Compound	Symmetry	System	Functional	Remark	Result
polar dissociation of an isolated LaO(OH) molecule to La(OH)⁺ and O⁻ by electron impact	-	-	ωB97M-V//ωB97X-D3(BJ)	not checked against measurements	thermodynamic energy threshold E<sub>thr</sub> at 0 K 10.99 eV
a free-standing (010) film of 2 cation layers cut from non-polar orthorhombic (Pbcn) ZrO2	-	indexed on a 5.0 × 5.6 × 5.2 Å cell, bare	LDA on r²SCAN+rVV10 geometries	not checked against measurements	parent-crystal ΔE vs. bulk monoclinic (P21/c) 198.1 meV per cation
Langmuir–Hinshelwood step CH<sub>3</sub>OH* + Br* → CH<sub>3</sub>O* + HBr* on the (110) surface of Mo precovered with 5.3 Br per nm²	-	surface cell area 1.12 nm²	r²SCAN+rVV10//rev-vdW-DF2	the same calculation in rev-vdW-DF2 missed its lab check on clean surfaces' barriers	transition-state energy relative to that on the clean surface, both referenced to the gas phase 0.82 eV
gas-phase reaction BMe2I → BMe2 + I	-	-	a collision-limit estimate on ωB97M-V//PBE0-D3(BJ)	not checked against measurements	upper-limit estimate of log10(k<sub>∞</sub> / s⁻¹) at T = 200 °C -22.1; upper-limit estimate of log10(k<sub>∞</sub> / s⁻¹) at T = 300 °C -15.3; upper-limit estimate of log10(k<sub>∞</sub> / s⁻¹) at T = 400 °C -10.6
amorphous Al2O3 with 7.2 OH per nm²	-	tetrakis(dimethylamido)hafnium adsorbed on a full inhibitor layer of ethanol (bound by EtOH + OH* → C2H5O* + H2O; 5.4 per nm²), 1.11 nm² cell	ωB97M-V//r²SCAN+rVV10	not checked against measurements; one patch of a glass that a learned potential made; the slab has a lower form	adsorption energy for molecular (undissociated) adsorption, negative if favourable -0.93 eV
the reaction MoH2Cp2* → MoHCp2* + H* on Si-terminated hexagonal MoSi2(10-11)	-	-	harmonic transition-state theory on rev-vdW-DF2	this method missed its lab check on barriers; the surface itself rearranges	log10 k<sub>b</sub> (s⁻¹ per site, unit coverages) at 300 °C 2.4
MoP	P-6m2	-	r2SCAN	not checked against measurements	bulk ballistic G/A along [10-10] (T = 300 K) 0.593 ×10¹⁵ S/m²
Ir	Fm-3m	Cu-C pair (Cu on Ir's site and interstitial C), 108-site supercell, 2.04 Å apart, sharing 4 host neighbours, C beside 5 Ir	RPBE on rescaled r²SCAN geometries	not checked against measurements	E<sub>bind</sub> (> 0 attractive, < 0 repulsive) 0.342 eV
gas-phase dissociative ionization e⁻ + AlCpH2 → AlCpH⁺ + H + 2 e⁻	-	-	PBE0-D3(BJ)//ωB97X-D3(BJ)	not checked against measurements	thermodynamic energy threshold E<sub>thr</sub> at 0 K 8.56 eV
otherwise H-covered 4H-SiC(0001) with bilayer steps	-	reaction SiCl3CH3(g) → SiCl2CH3* + Cl* (dissociative adsorption; SiCl2CH3 goes to the C atom and Cl to the Si atom) at an atom of a step's edge and the lower terrace's nearest (bare C and bare Si), 2.62 nm² cell	HSE06-D3(BJ)//r²SCAN+rVV10	r2SCAN+rVV10 missed its lab check on barriers	activation barrier relative to the adsorbed state 0.09 eV; ΔE<sub>TS</sub> with reactants at infinite separation as reference -0.78 eV; reverse activation energy 2.01 eV; effective energy barrier (largest climb from any state to any later state on the path) 0.09 eV
Al3Ti	I4/mmm	Ti on Al's site paired with one Al vacancy, D022 structure	r2SCAN	not checked against measurements; its lowest form is Ti vacancy plus 2 × Ti on Al's site; uses lower magnetic states in which it wasn't relaxed	ΔV<sub>m</sub> for basal-plane hops 4.6 Å^3; effective attempt frequency from the Vineyard formula, within the basal plane 9.4 THz; unstable-mode frequency (magnitude) at the saddle point for a jump in the ab plane 4.7 THz
c-indium sesquioxide	-	C on the In site, substitutional on Wyckoff letter d (multiplicity 24), surrounded by 6 oxygen atoms averaging 2.19 Å away	r2SCAN	-	nearest-neighbor C-O distance (charge state +1) 1.29 angstrom; off-centre displacement of the C atom at charge +1 1.14 angstrom
gas-phase abstraction Ru(C6H6)(chd) + Cl → Ru(cyclo[CH2CHCHCHCHCH])(C6H6) + HCl	-	chd: 1,3-cyclohexadiene	ωB97M-V//ωB97X-D3(BJ)	-	transmission coefficient κ (Eckart tunneling, highest TS, 100 °C) 1; transmission coefficient κ (Eckart tunneling, highest TS, 200 °C) 1; transmission coefficient κ (Eckart tunneling, highest TS, 300 °C) 1; transmission coefficient κ (Eckart tunneling, highest TS, 400 °C) 1
vacancy-compensated Yb-doped Pca2₁ HfO<sub>2</sub>, Yb on 12.5% of cation sites and vacancies on 3.12% of O sites	-	zero external stress, single Hf<sub>28</sub>Yb<sub>4</sub>O<sub>62</sub> SQS cell, concerted ferroelectric switching via tetragonal geometry	r²SCAN+rVV10	this method missed its lab check; real films switch at far lower fields	E<sub>c</sub> (intrinsic, max. path slope, forward) 9.7 MV/cm; theoretical intrinsic coercivity from the steepest slope of the polarization-reversal path, backward 3.5 MV/cm
ruthenium aluminide (RuAl)	Pm-3m	(111) facet, outer planes as cut: Ru/Al/Ru/Al at depths of 0.0/0.9/1.7/2.6 Å	r²SCAN+rVV10//rev-vdW-DF2	not checked against measurements	work function φ 4.52 eV
CH<sub>3</sub>NHCH<sub>2</sub>CH<sub>2</sub>N(CH<sub>3</sub>)CH<sub>3</sub>(ads) → CH<sub>3</sub>N(CH<sub>3</sub>)CH<sub>2</sub>CH<sub>2</sub>NCH<sub>3</sub>(ads) + H(ads) on NiSi(111) with mixed Ni/Si termination	-	-	optB88-vdW//rev-vdW-DF2	not checked against measurements	ΔE<sub>rxn</sub> (species adsorbed separately) -0.77 eV
gas-phase dissociative ionization e⁻ + C6F12O → i-C3F7⁺ + CF3CF2CO + 2 e⁻	-	parent molecule: perfluoro(2-methyl-3-pentanone)	B2GP-PLYP-D3(BJ)//ωB97X-D3(BJ)	this method's mean absolute error is over its lab check's limit	thermodynamic energy threshold E<sub>thr</sub> at 0 K 13.18 eV
*CH<sub>3</sub>NH → *CH<sub>2</sub>NH + *H on theta-CuAl<sub>2</sub>(001) (Al-terminated)	-	-	rev-vdW-DF2	not checked against measurements	ΔE<sub>rxn</sub> (species adsorbed separately) 0.04 eV
substitutional N on the O site in amorphous Ga-Zn-O (Ga:Zn = 1:5)	-	oxygen position formerly bound to four zinc atoms at 1.93, 1.95, 1.95 and 2.02 Å, Fermi level at the bottom of the conduction band, relative to half a molecule each of N<sub>2</sub> and O<sub>2</sub>	r2SCAN	a learned potential made the glass; not checked against measurements, and a related check on crystals missed; one site in one model; the holes would rather be in the valence band	E<sub>form</sub>, charge state +1 5.94 eV
InNi<sub>2</sub>Lu<sub>2</sub>	Cmmm	r²SCAN meta-GGA geometry, axes labelled b, a, c from longest to shortest	HSE06 + Boltzmann transport with a constant mean free path	not checked against measurements	three-axis average of the transverse orbital MR at a field-mean free path product of 100 T nm 2.2 %; three-axis average of the transverse orbital MR at a field-mean free path product of 1000 T nm 48 %; orbital magnetoresistance with field parallel to current (average of three axes, B times mean free path = 100 T nm) 0.73 %; orbital magnetoresistance with field parallel to current (average of three axes, B times mean free path = 1000 T nm) 15 %
gas-phase reaction Zr(MeCp)2Me(OMe) → Zr(MeCp)2Me + OMe	-	-	a collision-limit estimate on ωB97M(2)//PBE0-D3(BJ)	not checked against measurements	upper-limit estimate of log10(k<sub>∞</sub> / s⁻¹) at T = 200 °C -27.9; upper-limit estimate of log10(k<sub>∞</sub> / s⁻¹) at T = 300 °C -19.6; upper-limit estimate of log10(k<sub>∞</sub> / s⁻¹) at T = 400 °C -13.8
H<sub>2</sub>F<sub>3</sub>⁻-mediated Si–N bond breaking in the Si(NH<sub>2</sub>)<sub>2</sub>(OH)-NHSiH<sub>3</sub> cluster model of silicon nitride in water	-	3 extra explicit H2O, [etchant] = 1 M, associative alternative to the lowest pathway found	ωB97M-V/SMD//B3LYP-D4	this method missed its lab check; ωB97M-V's Si-N barriers are far below those from measured etch rates	Gibbs energy of activation at 25 °C taken as the largest increase from the reactants or any preceding minimum 49.7 kJ mol⁻¹
GaN(0001) after 7.6 HF per nm² adsorb on a surface having three Ga–OH and one Ga–H<sub>2</sub>O per four top-layer Ga atoms	-	removal of one surface atom as NH3(g), 1.05 nm² surface cell	HSE06//r²SCAN+rVV10	not checked against measurements; a rebuilt layer, which a real surface needn't reach; an upper bound; the polar slab has an unscreened field; the starting surface has a lower form	minimum removal energy over the sites sampled, any ligands coming from the surface 0.31 eV
perovskite cell of 4 SrTiO<sub>3</sub> units with 1 of its titanium atoms replaced by hafnium	-	(001) epilayer with -1% strain along both in-plane directions, space group P1, referred to pseudocubic axes a ≤ b, monodomain, constant strain, 0 K	PBEsol	the same calculation in r2SCAN+rVV10 missed its lab check; functionals give different space groups; for one orientation of the dopants; the cell is polar, so this may be a frozen ferroelectric's response; omits the quantum motion that keeps real SrTiO3 non-polar	out-of-plane ε<sub>r</sub> between E = −1 and +1 MV/cm 46.6; induced out-of-plane polarisation at a field of 1 MV/cm, in the stiffer sense 3.94 μC cm⁻²; out-of-plane energy storage density at 1 MV/cm (stiffer polarity) 1.98 J/cm³